We ran LAK on r²SCAN geometries on an O atom (bonded to 1 In, 1 Ga and 1 Zn at 1.86 to 2.10 Å) in In-Ga-Zn oxide (amorphous, 2:1:2 metal atomic ratio) (defect-free, melt-quenched sample 2) (remark: such values missed their lab check; a learned potential made the glass) and found that its NQCC C_Q for ¹⁷O is 3.96 MHz.

When gaseous InBr3(C2H4) (name: tribromo(ethylene)indium) is calculated with ωB97M-V//ωB97X-D3(BJ), the C 2p AO contribution to the excess-electron MO (optimized anion) is 75 %, the Br 4p AO contribution to the excess-electron MO (optimized anion) is 9 %, the In 5s AO contribution to the excess-electron MO (optimized anion) is 7 % and the rms radius of the added electron's orbital at the anion equilibrium geometry is 2.0 Å.

We ran r2SCAN on the 13 non-hydroxyl O atoms (those within 4 Å of the defect) at interstitial H (charge -1; as a hydroxyl; nearest metals Ga at 2.4 Å, Zn at 2.4 Å, Ga at 2.7 Å, Ga at 2.8 Å and Ga at 2.8 Å) in Ga-Zn-O in the amorphous phase (Ga:Zn at. ratio 1:1) (remark: not checked against measurements; a learned potential made the glass; metals trap two of the electrons, and in HSE06 such forms are almost never as stable as charge +1; includes a lasting rearrangement of the glass; without the cell's charged background, about 0.2 eV higher per unit of positive charge) and found that its mean initial-state chemical shift in O 1s binding energy with respect to the same sites in the defect-free host is -0.01 eV.

We ran LAK on r²SCAN geometries on an O atom (bonded to 2 In and 1 Ga; 2.64 Å from the defect) at interstitial H (charge -1; as a hydroxyl; nearest metals In at 2.6 Å, In at 2.7 Å, In at 3.0 Å, Zn at 3.0 Å and In at 3.2 Å) in In-Ga-Zn oxide (amorphous, 4:2:3 metal atomic ratio) (remark: such values missed their lab check; a learned potential made the glass; metals trap two of the electrons, and in HSE06 such forms are almost never as stable as charge +1) and found that its NQCC C_Q for ¹⁷O is 5.31 MHz.

We ran RPBE on r²SCAN geometries on interstitial Pt (Pt_i) diffusion in pentatitanium trisilicide (space group P63/mcm, No. 193) (remark: not checked against measurements) and found that its Em along [001] is 0.41 eV, its Em (3D) is 2.69 eV and its highest saddle-point energy along the Pt diffusion path relative to bulk Pt is 0.64 eV.

When the gas-phase reaction CaEt2 → CaHEt + C2H4 is calculated with CCSD(T)//PBE0-D3(BJ) (remark: not checked against measurements; the saddle lies below the separated products), the one-step activation enthalpy at 298 K is 75.3 kJ/mol.

When the Al(CH3)2BrCl* + TiBr3* → Ti(CH3)Br3* + Al(CH3)BrCl* step on the (110) surface of Al3Ti with Al termination is calculated with harmonic transition-state theory on RPBE//rev-vdW-DF2 (remark: the saddle is only one stage's, and another may be higher; DFT didn't follow the whole path), the log10(k_rev/s⁻¹) at 300 °C, per site at unit coverages is 1.1.

When Mn_Ga at the (111) extrinsic stacking fault in gallium arsenide (space group F-43m, No. 216) (charge state -1, relative to its bulk site on the lower-energy side of the polar fault) is calculated with r²SCAN (VASP) (remark: not checked against measurements; uncertain by about 0.005 eV from the potential step across the fault), the site energy at 1.2 Å from the fault center toward the anion face (cubic stacking) is 0.000 eV, the relative energy of the site with local hexagonal stacking 2.0 Å from the fault midplane on the cation-face side is -0.016 eV, the segregation energy E_seg (negative if favourable) in locally hexagonal stacking, 4.5 Å from the fault centre on the anion-face side is -0.021 eV, the E_site at d = 5.3 Å from the fault center (cation-face side, cubic layer) is 0.001 eV and the E_site at d = 8.6 Å from the fault center (cation-face side, cubic layer) is 0.004 eV.

When epitaxial Ru strained to the in-plane lattice of Nb(100) (2-monolayer film) is calculated with r²SCAN+rVV10, the work function Φ is 4.80 eV, the shortest bond from the contact layer to a substrate Nb atom is 2.80 Å, the Bader partial charge per atom in the first layer is -0.48 e, the layer-resolved Hirshfeld spin moment per atom of the top layer, absolute value is 0.00 μ_B and the Ed − EF of the surface layer is -1.45 eV.

We ran transition-state theory on rev-vdW-DF2//r²SCAN+rVV10 on (dimethylamino)dimethyl(3,3,3-trifluoropropyl)silane adsorbed on bare W(110) (1.13 nm² cell) (remark: this method missed its lab check on desorption) and found that its Arrhenius Ea for molecular desorption at 250 °C is 1.17 eV, its log10 of the molecular desorption rate constant in s⁻¹ at 150 °C is 6.1, its log10 of the molecular desorption rate constant in s⁻¹ at 250 °C is 8.8, its log10 of the molecular desorption rate constant in s⁻¹ at 350 °C is 10.6 and its log10 of the molecular desorption rate constant in s⁻¹ at 450 °C is 11.9.

When an individual Ir adatom on monolayer graphene is calculated with r²SCAN+rVV10 (remark: this method missed its lab check on metal adatoms), the adsorption energy relative to the free atom (negative = bound) is -1.177 eV.

We ran ωB97M-V//ωB97X-D3(BJ) on gaseous YCl3(SMe2) (name: trichloro(dimethyl sulfide)yttrium) and found that its C 2p weight in the excess-electron MO of the fragmented anion is 94 % and its RMS orbital radius r_rms of the additional electron in the fragmented negative ion is 1.4 Å.

When the gas-phase reaction SiCl(CH3)3 + SiH(NH2)3 → SiH(CH3)3 + SiCl(NH2)3 (second reactant: a molecular model of a hydride on nitride; surface modeled: silicon nitride) is calculated with ωB97X-D3(BJ), the Si–Cl bond distance (reacting bond, first reactant) is 2.08 Å, the Si-Cl Mayer BO (reacting bond, reactant 1) is 1.09, the q(Si) (Hirshfeld, reactant 1) is 0.39 e, the length of the silicon–hydrogen bond that reacts in the second reactant is 1.49 Å, the Si–H Mayer bond order in the second reactant (reacting bond) is 0.95 and the Hirshfeld charge on Si in the second reactant is 0.42 e.

We ran LDA on a 5-layer stack of BN in Ab Ca Ac Ca Ac stacking (stacking notation starts at the bottom, capitals mark anions) (remark: not checked against measurements) and found that its out-of-plane distance between the interfacial atomic planes of layers 1 and 2 from the bottom is 3.224 Å, its out-of-plane distance between the interfacial atomic planes of layers 2 and 3 from the bottom is 3.248 Å, its out-of-plane distance between the interfacial atomic planes of layers 3 and 4 from the bottom is 3.247 Å and its out-of-plane distance between the interfacial atomic planes of layers 4 and 5 from the bottom is 3.247 Å.

We ran HSE06 on the (Vac_O–Vac_O) defect complex in C-type yttria (charge +1, spin 1/2, about C2 symmetry, nucleus: O with 4 Y at 2.18 to 2.35 Å, 5.45 Å from the atom with the most spin, mean of 2 alike) and found that its ¹⁷O HFC principal value Aii (lowest in magnitude) is -5.08 MHz, its ¹⁷O principal hyperfine coupling constant (middle by magnitude) is -5.12 MHz, its principal component of A(¹⁷O) with the largest absolute value is -7.90 MHz and its core-polarization contribution to the ¹⁷O isotropic hyperfine coupling constant is 0.64 MHz.

We ran LAK on r²SCAN geometries on an O atom (bonded to 3 Ga; 2.67 Å from the defect) at interstitial H (charge -1; as H on metal; nearest metals Ga at 1.6 Å, Ga at 2.0 Å, Ga at 2.4 Å, In at 3.1 Å and Ga at 3.2 Å) in amorphous In-Ga oxide (In:Ga = 1:5) (remark: such values missed their lab check; a learned potential made the glass; usually not the lowest form at this charge) and found that its NQCC C_Q for ¹⁷O is 5.39 MHz.

We ran HSE06-D3(BJ)//r²SCAN+rVV10 on the reaction O-H* + Ru(EtCp)(dmpd) → O-Ru(dmpd)* + EtCpH (Ru(EtCp)(dmpd) = (2,4-dimethylpentadienyl)(ethylcyclopentadienyl)ruthenium) on β-Si3N4(0001) surface terminated with 6.0 OH nm⁻² and 6.0 NH nm⁻² (cell footprint 1.50 nm²) (remark: not checked against measurements; the slab has a lower form) and found that its ΔE, separated reactants → adsorbed products is 0.46 eV, its reaction energy from the separated reactants to the separated products is 1.51 eV and its gaseous product desorption energy is 1.05 eV.

When TaCp(CO)3 adsorbed on Si-terminated TaSi2(10-12) is calculated with r²SCAN+rVV10//rev-vdW-DF2 (remark: the same calculation in rev-vdW-DF2 missed its lab check; the surface itself rearranges), the formation energy (reference phases: Ta(s), CH4(g), H2O(g), H2(g)) is 10.10 eV.

When Fe_Mg in magnesium oxide (space group Fm-3m, No. 225) (global-minimum configuration found for each charge state) is calculated with DD-r²SCAN (remark: not checked against measurements), the trace of the relaxation volume tensor for q = -1, EF at the VBM is 5.1 Å^3 and the V_rel (q = -1, EF = CBM) is -5.3 Å^3.

We ran harmonic transition-state theory on RPBE//rev-vdW-DF2 on the reaction CHCO* → CHC* + O* on Ru(10-15) and found that its log10(k1/s⁻¹), forward step, T = 200 °C is 4.9, its log10(k1/s⁻¹), forward step, T = 300 °C is 6.3, its log10(k1/s⁻¹), forward step, T = 400 °C is 7.3 and its log10(k_rev/s⁻¹) at 300 °C, per site at unit coverages is -4.9.

When the aqueous equilibrium [MoO3(OH)]⁻ + C3H4O4 ⇌ [MoO2(C3H2O4)(OH)(H2O)]⁻ (ligand, in any protonation state: malonate) is calculated with ωB97M-V/SMD//B3LYP-D4 with 12 explicit outer waters (remark: not checked against measurements, and ωB97M-V/SMD's mean absolute error on binding constants is 1.8 log units), the log Keq at 25 °C is 2.7 and the standard Gibbs energy of reaction (ΔrG°) at 25 °C is -15.2 kJ/mol.

When Ti_Zn in wurtzite zinc oxide (space group P63mc, No. 186) is calculated with DD-RSH-CAM (remark: this method missed its lab check on levels), the PL FWHM (300 K, hole capture, initial charge +1) is 0.80 eV.

We ran PBEsol on anatase TiO2 with 2 In for Ti and 2 interstitial H in 8 formula units (lowest arrangement found, stress-free) (remark: the same calculation in r2SCAN+rVV10 missed its lab check; these methods wrongly put other TiO2 phases below rutile) and found that its ΔE vs. rutile is 7.1 meV per formula unit.

We ran r²SCAN-D4//ωB97X-D3(BJ) on the gas-phase dissociative electron attachment e⁻ + GeCl3(NHMe) → GeCl3⁻ + NHMe (remark: not checked against measurements) and found that its minimum energy thermochemically required for the reaction at 0 K is -0.71 eV.

When an F atom (bonded to Si of the surface) of reacted WF6 (split into F5W (on O) and F (on Si)) on amorphous SiO2 surface with OH at an areal density of 4.1 nm⁻² (0.69 nm⁻² coverage) is calculated with r²SCAN ΔSCF on r²SCAN+rVV10 geometries (remark: its lab check passed, but had no case like this; one small patch, and a learned potential made the glass; the surface is metastable, as it has a lower form; other products may be lower), the F 1s XPS peak position on a binding-energy scale zeroed at the adsorbate-free surface's vacuum level and calibrated with one measured line is 692.53 eV.

We ran harmonic transition-state theory on rev-vdW-DF2 on the reaction SiI3OH* → SiI2OH* + I* on Si-terminated tetragonal WSi2(112) (remark: this method missed its lab check on barriers) and found that its log10(k1/s⁻¹), forward step, T = 200 °C is 11.1, its log10(k1/s⁻¹), forward step, T = 300 °C is 11.5, its log10(k1/s⁻¹), forward step, T = 400 °C is 11.7, its log10(k_rev/s⁻¹) at 300 °C, per site at unit coverages is -3.5 and its log10 of the reaction probability per gas-surface collision at 300 °C is -0.2.

When 6-atom Ir nucleus on an Ag(111) substrate (most favorable adsorption geometry found, cluster unreacted with the surface) is calculated with RPBE (remark: the same calculation in r2SCAN+rVV10 missed its lab check), the average adatom–adatom binding energy per atom of the cluster, isolated-adatom reference (positive = attractive) is 2.07 eV, the excess energy per atom relative to the bulk metal is 1.87 eV, the Eb/n relative to isolated gas-phase atoms (positive = bound) is 4.66 eV, the energy cost of dividing into two surface-bound clusters with 4 and 2 atoms is 3.29 eV and the energy cost of dividing into two surface-bound clusters with 3 and 3 atoms is 4.00 eV.

When gaseous GeCl2(OiPr) (name: dichloro(isopropoxo)germanium) is calculated with ωB97X-D3(BJ), the zero point energy (ZPE) is 2.765 eV.

We ran RPBE on rescaled rev-vdW-DF2 geometries on TiSi2(111) (Strukturbericht C54, Si termination) with S on one top-plane Si site (unit cell with a < b < c) (remark: the same calculation in rev-vdW-DF2 missed its lab check on pure metals; the clean surface is partly reconstructed) and found that its reaction energy for substituting S for Si, consuming H2S(g) and releasing H2(g) and Si(s) is -0.89 eV and its ΔE_seg (this site minus the equivalent site at 4.4 Å depth) is -1.49 eV.

We ran PBE0-D3(BJ)//ωB97X-D3(BJ) on the gas-phase dissociative ionization e⁻ + Co(acac)3 → Co(acac)2 + acac⁺ (rearranged) + 2 e⁻ (acac: acetylacetonato) (remark: not checked against measurements) and found that its minimum energy thermochemically required for the reaction at 0 K is 9.94 eV.

When Sb on W's site in 2H-WSe2 (space group P63/mmc) is calculated with G0W0@r²SCAN + r²SCAN+rVV10 relaxation energies (remark: not converged with the cell's size; not checked against measurements), the (0/-1) thermodynamic transition level above the valence band edge is 0.56 eV.

When Vac_O in hexagonal lanthana (space group P-3m1, No. 164) (O site with 6 La ligands, mean bond length 2.73 Å, net spin moment 0 μB when the charge is +2 and 1 μB when it is +1, metastable geometry at charge +2) is calculated with DD-r²SCAN (remark: such values missed their lab check), the Eem for electron capture at q = +2 (vertical, if radiative) is 1.50 eV and the vertical photoionization energy for electron emission from charge state +1 is 3.44 eV.